Simulation summary

According to SevenNet-l3i5 (machine-learned potential), MoRu3 (P63/mmc) has a volume per atom of 14.4 Å3/atom.